[r2SCAN+rVV10] amorphous Ti43Al37Zr20 oxide (remark: a learned potential made the glass): material density = 4.116 g cm⁻³, modulus of elasticity = 147 GPa, average coordination number of the cations = 5.46, mean nearest-neighbour bond distance = 1.946 angstrom, E_form = -3.35 eV per atom
[r2SCAN with HSE06's shift] amorphous Ga64Zn19Si17 oxide (remark: a learned potential made the glass): refractive index n at λ = 633 nm = 1.820
[r2SCAN with HSE06's shift] amorphous Nb₂₂.₄La₆.₁Si₂.₁O₆₉.₄ (remark: a learned potential made the glass): calculated Tauc band gap = 4.32 eV, refractive index n at λ = 633 nm = 2.124
[DFT-r2SCAN] amorphous Ge35Te49Se16 (remark: a learned potential made the glass): static k value = 22.7
[r2SCAN+rVV10] amorphous silicon (ρ = 2.262 g/cm³) (remark: a learned potential made the glass): modulus of elasticity = 120 GPa, average CN = 3.97, mean nearest-neighbour bond distance = 2.364 angstrom, E_form = 0.240 eV per atom, pressure = -1.1 GPa
[r2SCAN+D3] amorphous gallium-germanium-selenium (12 at.% Ga, 20 at.% Ge and 68 at.% Se) (remark: a learned potential made the glass): calculated E_gap (excl. tail states) = 1.71 eV
[r2SCAN with HSE06's shift] amorphous germanium-tellurium-selenium (48 at.% Ge, 12 at.% Te and 40 at.% Se) (remark: a learned potential made the glass; this method failed a lab check: Tauc gap, between like materials): calculated Tauc band gap = 0.806 eV
[r2SCAN+rVV10] amorphous Al₂₂.₃Si₉.₂Ca₈.₄O₆₀.₂ (remark: a learned potential made the glass): material density = 2.811 g cm⁻³, modulus of elasticity = 94.4 GPa, average coordination number of the cations = 4.61, mean nearest-neighbour bond distance = 1.924 angstrom, E_form = -3.20 eV per atom
[DFT-r2SCAN] amorphous Co₄Hf (remark: a learned potential made the glass): material density = 10.74 g cm⁻³, mean nearest-neighbour bond distance = 2.632 angstrom, E_form = -0.0582 eV per atom
[r2SCAN+rVV10] amorphous Hf54Ta32Ti14 oxide (remark: a learned potential made the glass): material density = 8.096 g cm⁻³, modulus of elasticity = 130 GPa, average coordination number of the cations = 6.15, mean nearest-neighbour bond distance = 2.047 angstrom, E_form = -3.42 eV per atom
[r2SCAN+rVV10] amorphous Ta₂₂Zr₇.₇O₇₀.₃ (remark: a learned potential made the glass): material density = 7.274 g cm⁻³, modulus of elasticity = 105 GPa, average coordination number of the cations = 5.93, mean nearest-neighbour bond distance = 2.015 angstrom, E_form = -3.18 eV per atom
[r2SCAN+D3] amorphous Sb24Si11.5Se64.5 (remark: a learned potential made the glass): calculated E_gap (excl. tail states) = 1.75 eV
[DFT-HSE06] amorphous Si68Al26Ti6 oxynitride with 9% N (remark: a learned potential made the glass): calculated gap with tail states = 3.97 eV
[r2SCAN+rVV10] amorphous Si₃₂.₉B₃.₇O₄₇.₆N₁₅.₉ (remark: a learned potential made the glass): material density = 2.353 g cm⁻³, modulus of elasticity = 95.7 GPa, average coordination number of the cations = 3.86, mean nearest-neighbour bond distance = 1.639 angstrom, E_form = -2.35 eV per atom
[DFT-r2SCAN] amorphous Sn₂₂.₁Ga₁₀Al₃.₆O₆₄.₄ (remark: a learned potential made the glass): static k value = 13.6
[DFT-r2SCAN] amorphous Ti37Zr27B20Si16 (remark: a learned potential made the glass): material density = 5.109 g cm⁻³, average CN = 11.4, mean nearest-neighbour bond distance = 2.814 angstrom, E_form = -0.399 eV per atom
[DFT-r2SCAN] amorphous IGTO (In:Sn:Ga = 50:43:7) (remark: a learned potential made the glass): static k value = 14.3
[DFT-HSE06] amorphous gallium-germanium-arsenic-tellurium (10 at.% Ga, 18 at.% Ge, 27 at.% As and 45 at.% Te) (remark: a learned potential made the glass): calculated E_gap (excl. tail states) = 1.43 eV
[DFT-HSE06] amorphous Si₂₁.₂Ta₁₀.₄O₆₈.₄ (remark: a learned potential made the glass): calculated gap with tail states = 5.29 eV
[r2SCAN+rVV10] amorphous Ta76Nb24 oxide (remark: a learned potential made the glass): material density = 6.640 g cm⁻³, modulus of elasticity = 91.1 GPa, average coordination number of the cations = 5.62, mean nearest-neighbour bond distance = 1.954 angstrom, E_form = -2.98 eV per atom
[r2SCAN with HSE06's shift] amorphous Hf95Ti5 oxide (remark: a learned potential made the glass): calculated Tauc band gap = 4.65 eV, refractive index n at λ = 633 nm = 2.105
[DFT-HSE06] amorphous germanium-arsenic-selenium (6 at.% Ge, 24 at.% As and 70 at.% Se) (remark: a learned potential made the glass): calculated E_gap (excl. tail states) = 2.17 eV
[r2SCAN with HSE06's shift] a-Al₀.₉₃Si₀.₀₇O₀.₇₈₄N₀.₅₀₁ (remark: a learned potential made the glass): calculated Tauc band gap = 4.37 eV, refractive index n at λ = 633 nm = 1.836
[r2SCAN+rVV10] amorphous Hf₁₇.₉Ta₈.₃La₇O₆₆.₉ (remark: a learned potential made the glass): material density = 8.417 g cm⁻³, modulus of elasticity = 115 GPa, average coordination number of the cations = 6.45, mean nearest-neighbour bond distance = 2.176 angstrom, E_form = -3.57 eV per atom
[r2SCAN with HSE06's shift] amorphous Sn₁₁.₃Zn₁₁.₃In₁₀.₉Ge₅.₄O₆₁.₁ (remark: a learned potential made the glass): refractive index n at λ = 633 nm = 2.048
[r2SCAN with HSE06's shift] amorphous germanium-phosphorus-tellurium (42 at.% Ge, 14 at.% P and 44 at.% Te) (remark: a learned potential made the glass; this method failed a lab check: Tauc gap, between like materials): calculated Tauc band gap = 0.314 eV
[DFT-r2SCAN] amorphous In₂₃.₃Al₉.₃Ge₆.₂O₆₁.₂ (remark: a learned potential made the glass): static k value = 13.5
[r2SCAN+rVV10] amorphous Si₂₁.₉Ca₁₇.₂O₆₀.₉ (remark: a learned potential made the glass): material density = 2.676 g cm⁻³, modulus of elasticity = 63.2 GPa, average coordination number of the cations = 4.88, mean nearest-neighbour bond distance = 2.030 angstrom, E_form = -3.16 eV per atom
[r2SCAN with HSE06's shift] amorphous Al₁₇.₉Y₉.₆Si₇.₆Hf₄.₈O₄₈.₇N₁₁.₄ (remark: a learned potential made the glass): calculated Tauc band gap = 4.89 eV, refractive index n at λ = 633 nm = 1.879
[DFT-r2SCAN] amorphous Si oxynitride with 65% N (remark: a learned potential made the glass): static k value = 6.71
[DFT-r2SCAN] amorphous Hf68Zr23Al9 oxide (remark: a learned potential made the glass): static k value = 18.5
[DFT-r2SCAN] amorphous cobalt-yttrium-molybdenum (80 at.% Co, 12 at.% Y and 8 at.% Mo) (remark: a learned potential made the glass): material density = 8.082 g cm⁻³, average CN = 12.2, mean nearest-neighbour bond distance = 2.662 angstrom, E_form = 0.103 eV per atom